Simulation summary

ReSi11N16 (space group P1, triclinic) by M06-2X → calculated largest spacing between adjacent energy levels near the Fermi level 5.443 eV, calculated highest occupied to lowest unoccupied eigenvalue gap 5.443 eV, largest single-site spin moment (m_max) 1.105 Bohr magnetons
SbSI (space group C2/m, monoclinic), N_S, 1 in every 12 substituted by DFT-LDA → calculated largest spacing between adjacent energy levels near the Fermi level 1.336 eV, calculated highest occupied to lowest unoccupied eigenvalue gap 0.000 eV; vs experiment: undoped SbSI (phase not stated): optical gap 1.79 eV (indirect forbidden gap, powdered single crystals, Kubelka-Munk fit, diffuse reflectance)
zirconium palladium arsenide ZrPdAs (space group P63/mmc, hexagonal), V_Zr⁰ (site 2 of 2), relative to the pure elements, supercell of 36 atoms by DFT (PBEsol) (remark: doubtful) → defect formation energy 2.8 eV
Y4SiAs2Se (space group I-4m2, tetragonal) by r2SCAN meta-GGA → calculated band-gap energy 0.0 eV
CaMgGa3 intermetallic (space group I-4m2, tetragonal) by HSE06 hybrid DFT → D(E) averaged from about 0.2 eV below to about 0.2 eV above E_F 0.198 states/eV per atom
InSbGeTe4 (space group R3m, rhombohedral), two-dimensional (2D) nanosheet, number of layers: 2 by rev-vdW-DF2 (remark: doubtful) → ionization potential (IP) 5.4 eV
BaSr2Ca4 intermetallic (space group P3m1, trigonal) by DFT (PBEsol) → D(E) averaged from about 0.2 eV below to about 0.2 eV above E_F 1.352 states/eV per atom, VRH shear modulus G 7.30 GPa, VRH Young's modulus 18.69 GPa, elastic stiffness constant C11 24.24 GPa, elastic stiffness constant C12 12.02 GPa, elastic stiffness constant C13 4.95 GPa
La7Ni16 intermetallic (space group Fmm2, orthorhombic), Co_Ni (6-fold site), 1 in every 32 substituted by DFT (PBEsol) → energy of substitution 0.5 eV
WSiO4 (space group I41md, tetragonal) by SOGGA → formation enthalpy -2.2 eV atom⁻¹
Fe4PdNi5 (space group Pmmm) by PBEsol+SOC → calculated band-gap energy 0.0 eV
copper germanide Cu4Ge (space group P4/nbm, tetragonal) by PET-OMAD-S (machine-learned potential) (remark: doubtful: it relaxed to a cell whose proportions differ from the given one's by over 8%) → VRH shear modulus G 14.22 GPa, VRH Young's modulus 41.12 GPa, elastic stiffness constant C11 168.6 GPa, elastic stiffness constant C12 123.5 GPa, elastic stiffness constant C13 90.12 GPa, elastic stiffness constant C33 200.5 GPa
ordered Mg0.8Zn0.2Se (space group R3m, rhombohedral), (11-20)-oriented surface, film 6.2 angstroms in thickness by N12-SX → ionization potential (IP) 6.4 eV
D022 TaAl3 by DFT-LDA → D(E) averaged from about 0.4 eV below to about 0.4 eV above E_F 0.186 states/eV per atom
KC2N2I (space group C2/m, monoclinic), B_C, 1 in every 8 substituted by r2SCAN meta-GGA → lattice parameter along the a axis 7.345 Å, b-axis lattice constant 4.504 Å, c-axis lattice parameter 9.250 Å, mean dopant–nearest-neighbour distance 1.287 Å, ΔV/V (per-atom volumes) 1.132 %
CsKPb2Br6 (space group Amm2) by PET-MAD-S 1.6 (machine-learned potential) → VRH shear modulus G 7.62 GPa, VRH Young's modulus 20.13 GPa, highest phonon frequency at q = 0 for the cell used in the calculation 147.0 cm^-1, energy relative to the composition-weighted average of CsPbBr3 and KPbBr3 in their Cmcm forms 1.821 meV/atom, ν_H 0.320, longitudinal acoustic velocity (polycrystalline average) 2.451 km s⁻¹
Ti3TaGa2N2 (space group P3m1), Fe substituting for Ga (next to 6 Ga and 6 Ti), 1 in 8 by HSE03 → D(E) averaged from about 0.4 eV below to about 0.4 eV above E_F 0.350 states/eV per atom, spin polarisation near the Fermi level 4.46 %, total magnetization of the cell 1.887 Bohr magnetons, largest single-site spin moment (m_max) 3.258 Bohr magnetons
MnIr8 intermetallic (space group I4/mmm, tetragonal), Ru_Ir (next to 10 Ir and 2 Mn), 1 in every 24 substituted by DFT (PBEsol) → lattice parameter along the a axis 8.061 Å, c-axis lattice parameter 3.800 Å, ⟨d⟩ from the doped site to its 12 NNs 2.671 Å, ΔV/V (per-atom volumes) -0.191 %
Ta4IrCo intermetallic (space group P4/mcc, tetragonal), (101)-oriented surface, film 7.8 angstroms in thickness by DFT-LDA → work function Φ 4.1 eV
ZrPd2Zn2 intermetallic, (100) surface slab, ≈11-Å-thick layer with the outermost Pd substituted by Au, indices in the ordered crystal's lattice basis by rev-vdW-DF2 → work function Φ 4.8 eV
HfScNi2Al10 intermetallic (space group I4/mmm, tetragonal) by PET-OMat-S (machine-learned potential) → bulk modulus B 101 GPa
tantalum niobium tungsten sulfide Ta2NbWS8 (space group Pmm2, orthorhombic) by DFT-LDA → D(E) averaged from about 0.4 eV below to about 0.4 eV above E_F 0.554 states/eV per atom
Y4CuIn (space group P21/m), (100) surface, 10.4 Å film by DFT (PBEsol) → γ_surf 1.1 J m⁻²
RaCdSbF (space group P4/nmm, tetragonal), V_Cd⁰, relative to the pure elements, supercell of 32 atoms by HSE06 hybrid DFT (remark: doubtful: it includes the strain energy of another functional's geometry) → defect formation energy 1.9 eV
Mg3Sc4Rh intermetallic (space group P4/mmm, tetragonal), V_Sc⁰ (13-fold site), 32-atom simulation cell by r2SCAN+D3(BJ)-ATM → D(E) averaged from about 0.4 eV below to about 0.4 eV above E_F 0.805 states/eV per atom, spin polarisation near the Fermi level 11.74 %, largest single-site spin moment (m_max) 0.460 Bohr magnetons